First-principles data

r2SCAN+rVV10 run on isolated Cu adatom at the A-type step (square microfacet) of Rh(111) (remark: this method missed its lab check on barriers; the slab's magnetism may be an artefact) finished: upper-terrace diffusion barrier (hopping) = 0.119 eV, ledge diffusion barrier, hopping at the foot of the step = 0.501 eV, E_hop for descent over the step (from the upper edge) = 0.445 eV, Schwoebel barrier for hopping over the step edge (descent saddle less terrace saddle) = 0.378 eV, exchange barrier for interlayer transport down the step, measured from the upper-edge site = 0.767 eV, ES barrier for descent by exchange, E_saddle(step) − E_saddle(terrace) = 0.699 eV
DFT-PBEsol run on single Mo adatom at an Sn-substituted close-packed step of Mo(110), with every second edge atom replaced by Sn (remark: the same calculation in r2SCAN+rVV10 missed its lab check on barriers; the adatom is metastable, as it's lower once it enters or rearranges the surface; the added element's arrangement is assumed) finished: upper-terrace diffusion barrier (hopping) = 0.597 eV, ledge diffusion barrier, hopping at the foot of the step = 0.829 eV, E_hop for descent over the step (from the upper edge) = 2.263 eV, Schwoebel barrier for hopping over the step edge (descent saddle less terrace saddle) = 2.303 eV, exchange barrier for interlayer transport down the step, measured from the upper-edge site = 0.686 eV, ES barrier for descent by exchange, E_saddle(step) − E_saddle(terrace) = 0.726 eV
DFT-PBEsol run on Ir/Ir(111), single adatom at an A-type step (remark: the same calculation in r2SCAN+rVV10 missed its lab check on barriers) finished: upper-terrace diffusion barrier (hopping) = 0.412 eV, ledge diffusion barrier, hopping at the foot of the step = 1.255 eV, E_hop for descent over the step (from the upper edge) = 0.526 eV, Schwoebel barrier for hopping over the step edge (descent saddle less terrace saddle) = -0.272 eV, exchange barrier for interlayer transport down the step, measured from the upper-edge site = 0.459 eV, ES barrier for descent by exchange, E_saddle(step) − E_saddle(terrace) = -0.338 eV
RPBE run on single ruthenium adatom at the In-substituted A step (square microfacet) of Ru(0001), In in every third edge site (remark: the same calculation in r2SCAN+rVV10 missed its lab check on barriers; the adatom is metastable, as it's lower once it enters or rearranges the surface; the added element's arrangement is assumed) finished: upper-terrace diffusion barrier (hopping) = 0.817 eV, ledge diffusion barrier, hopping at the foot of the step = 1.400 eV, E_hop for descent over the step (from the upper edge) = 0.848 eV, Schwoebel barrier for hopping over the step edge (descent saddle less terrace saddle) = 0.326 eV, exchange barrier for interlayer transport down the step, measured from the upper-edge site = 0.493 eV, ES barrier for descent by exchange, E_saddle(step) − E_saddle(terrace) = -0.029 eV
r2SCAN+rVV10 run on single Cu adatom at an A-type step on Cu(111) with In in every other edge site (remark: this method missed its lab check on barriers; the adatom is metastable, as it's lower once it enters or rearranges the surface; the added element's arrangement is assumed) finished: upper-terrace diffusion barrier (hopping) = 0.061 eV, ledge diffusion barrier, hopping at the foot of the step = 0.317 eV, E_hop for descent over the step (from the upper edge) = 0.623 eV, Schwoebel barrier for hopping over the step edge (descent saddle less terrace saddle) = 0.492 eV, exchange barrier for interlayer transport down the step, measured from the upper-edge site = 0.167 eV, ES barrier for descent by exchange, E_saddle(step) − E_saddle(terrace) = 0.036 eV
r2SCAN+rVV10 run on isolated Cu adatom at the A-type step (square microfacet) of Pt(111) (remark: this method missed its lab check on barriers; the slab's magnetism may be an artefact) finished: upper-terrace diffusion barrier (hopping) = 0.200 eV, ledge diffusion barrier, hopping at the foot of the step = 0.618 eV, E_hop for descent over the step (from the upper edge) = 0.334 eV, Schwoebel barrier for hopping over the step edge (descent saddle less terrace saddle) = 0.081 eV, exchange barrier for interlayer transport down the step, measured from the upper-edge site = 0.608 eV, ES barrier for descent by exchange, E_saddle(step) − E_saddle(terrace) = 0.355 eV
r2SCAN+rVV10 run on adsorbed Co monomer at a type-B step (triangular microfacet) on Al(111) (remark: this method missed its lab check on barriers; the adatom is metastable, as it's lower once it enters or rearranges the surface; it may sink or react before it hops) finished: upper-terrace diffusion barrier (hopping) = 0.138 eV, E_hop for descent over the step (from the upper edge) = 0.582 eV, Schwoebel barrier for hopping over the step edge (descent saddle less terrace saddle) = 0.444 eV, exchange barrier for interlayer transport down the step, measured from the upper-edge site = 0.106 eV, ES barrier for descent by exchange, E_saddle(step) − E_saddle(terrace) = -0.032 eV
RPBE run on single Rh adatom at a close-packed step on the W(110) surface (remark: the same calculation in r2SCAN+rVV10 missed its lab check on barriers) finished: upper-terrace diffusion barrier (hopping) = 0.754 eV, ledge diffusion barrier, hopping at the foot of the step = 0.483 eV, E_hop for descent over the step (from the upper edge) = 1.062 eV, Schwoebel barrier for hopping over the step edge (descent saddle less terrace saddle) = 0.534 eV, exchange barrier for interlayer transport down the step, measured from the upper-edge site = 1.588 eV, ES barrier for descent by exchange, E_saddle(step) − E_saddle(terrace) = 1.060 eV
RPBE run on adsorbed Cu monomer at a type-B step (triangular microfacet) on Au(111) (remark: the same calculation in r2SCAN+rVV10 missed its lab check on barriers) finished: upper-terrace diffusion barrier (hopping) = 0.090 eV, ledge diffusion barrier, hopping at the foot of the step = 0.176 eV, E_hop for descent over the step (from the upper edge) = 0.332 eV, Schwoebel barrier for hopping over the step edge (descent saddle less terrace saddle) = 0.149 eV, exchange barrier for interlayer transport down the step, measured from the upper-edge site = 0.193 eV, ES barrier for descent by exchange, E_saddle(step) − E_saddle(terrace) = 0.010 eV
RPBE run on Co monomer at a B step, the kind with triangular microfacets, on Co(0001) (remark: the same calculation in r2SCAN+rVV10 missed its lab check on barriers) finished: upper-terrace diffusion barrier (hopping) = 0.105 eV, ledge diffusion barrier, hopping at the foot of the step = 0.331 eV, E_hop for descent over the step (from the upper edge) = 0.757 eV, Schwoebel barrier for hopping over the step edge (descent saddle less terrace saddle) = 0.685 eV, exchange barrier for interlayer transport down the step, measured from the upper-edge site = 0.287 eV, ES barrier for descent by exchange, E_saddle(step) − E_saddle(terrace) = 0.215 eV